Computed values

| crystal | system | theory | remark | result |
|---|---|---|---|---|
| non-crystalline SiO₂ with 1 mol of OH per 6 mol of Si (simulation cell Si₃₆O₇₅H₆) | one Ar atom, at one supercell's bottleneck, ringed by 12 Si and 12 O atoms and centred 2.28 Å from the nearest atom of the empty host, with a closest Ar–O contact of 2.77 Å | PBE0-D3(BJ) on r2SCAN+rVV10 geometries | not checked against measurements; the glass is a bond-switching model | percolation barrier for permeation through the glass, measured from the free gas 0.47 eV; migration barrier from the lowest-energy site to the highest saddle point on the most favorable path through the glass 0.74 eV |
| Ta₂O₅ with an amorphous structure | one N2 molecule | PBE0-D3(BJ) on r2SCAN+rVV10 geometries | not checked against measurements; a learned potential made the glass; in some cells a lower path may be missing, or what the saddle joins is unconfirmed, or the top is approximate, as no saddle converged | activation energy for permeation, from the gas phase to the top of the easiest path through the glass (median of 5 cells) 2.90 eV; median Ea for diffusion (highest transition state on the easiest route through the glass vs. the most stable site, n = 5 cells) 2.56 eV |
| SiO₂ with an amorphous structure | one Xe atom, at one supercell's bottleneck, ringed by 7 Si and 7 O atoms and centred 2.07 Å from the nearest atom of the empty host, with a closest Xe–O contact of 2.79 Å | rev-vdW-DF2 on r2SCAN+rVV10 geometries | not checked against measurements; a learned potential made the glass | percolation barrier for permeation through the glass, measured from the free gas 2.71 eV; migration barrier from the lowest-energy site to the highest saddle point on the most favorable path through the glass 2.77 eV |
| H-containing amorphous SiBCN (8 at.% H, simulated as Si₂₈B₂₄N₅₄C₈H₁₀) | one triplet O2 molecule, at the bottleneck in one glass model, encircled by 2 Si, 5 B, 2 C and 5 N atoms, centred 1.31 Å from the closest atom of the undistorted host, tightest contact 1.96 Å from guest O to host H | r2SCAN on r2SCAN+rVV10 geometries | not checked against measurements; the glass is a bond-switching model; the search can miss sites where the gas takes an electron or reacts; for the intact gas, which may also react with the glass | percolation barrier for permeation through the glass, measured from the free gas 1.64 eV; migration barrier from the lowest-energy site to the highest saddle point on the most favorable path through the glass 1.75 eV |